Simulation summary

Compound & Symmetry & Case & Method & Remark & Result & observed \\
\hline
Ca$_4$ZrPd$_5$ & P4/mmm & - & mBEEF & doubtful: it includes the strain energy of another functional's geometry & formation energy -0.7 eV per atom & - \\
In$_2$Ga$_3$As$_4$Bi & F222 & - & SCAN & - & computed band gap 0.0 eV & - \\
CaH2PbO2Br2 & Cm & (010) surface, 9.7 Å film & GGA-PBEsol & doubtful: the cell isn't fully relaxed & electron affinity 2.7 eV & - \\
Ag$_2$CdSiSSe$_3$ & Cm & point defect Cu$_\text{Cd}$, 1-in-4 replacement & RS-DDH & doubtful: the moment doesn't fit the electron count, so bands are partly filled on this k-mesh & computed widest gap near the Fermi level 1.088 eV; computed gap between filled and empty levels 0.000 eV; net spin moment of the cell 0.750 μB; largest spin moment on one atom 0.173 μB & - \\
WMo3S2Te6 & Pmm2 & neutral S-on-Te antisite (site 2 of 3), 24-atom cell, from the pure elements & rev-vdW-DF2 & - & formation energy -0.9 eV & - \\
HfO2 & Pca21 & In substituting for Hf, 1 in 8 & r2SCAN+rVV10 & - & computed widest gap near the Fermi level 4.742 eV; computed gap between filled and empty levels 0.000 eV & undoped HfO2 (phase not stated): band gap = 5.5 eV (bulk) \\
HfTaPd$_6$ & P6$_3$/mmc & point defect Pd$_\text{Hf}^{×}$, supercell size: 32 atoms, reference: pure elements & PET-OMat-S (machine-learned potential) & - & formation energy 2.3 eV & - \\
Ca$_2$MgO$_3$(001) surface & Immm & 9.8 Å slab & DFT-LDA & - & electron affinity 1.6 eV & - \\
NbCr(110) surface & Pm-3m & 4.3 Å slab & GGA-PBEsol & - & magnetic moment 0.7 μB per atom & - \\
La$_2$PtPd$_2$(001) surface & Immm & 4.0 Å slab & HSE & - & computed band gap 0.0 eV & - \\
SnGe$_2$(110) surface & Imma & d$_{slab}$ = 9.9 Å, hydrogen termination & r²SCAN & - & distance between the film's outermost nuclei other than H 9.236 Å; shortest distance between two atoms other than H 2.442 Å & - \\
wurtz-stannite Cu$_2$CdSiS$_4$ & - & point defect Sb$_\text{Cd}$, 1-in-4 replacement & optB86b-vdW & doubtful & computed widest gap near the Fermi level 0.460 eV & undoped Cu2CdSiS4 (orthorhombic, Pmn21): band gap = 2.45 eV \\
SnGe2C4Si & I-4 & - & HSE & - & median energy of the optical transitions 7.588 eV; energy of mixing from SnGe6Si and SnC6Si in the I-4 structure -193.0 meV/atom & - \\
Sn$_3$Sb$_2$Se$_6$(10-10) surface & P-31m & 12.1 Å slab & GGA-PBEsol & doubtful: the cell's symmetry or starting geometry may have kept it from a lower structure & density of states within about 0.2 eV of the Fermi level 0.216 states/eV per atom & - \\
Sc$_3$As$_2$S(10-10) surface & P-3m1 & 9.8 Å slab & r2SCAN+D3(BJ) & - & density of states within about 0.2 eV of the Fermi level 0.704 states/eV per atom & - \\
Nb$_3$N$_2$ & R-3c & - & MACE-MPA-0 (machine-learned potential) & - & volume 13 Å³ per atom & - \\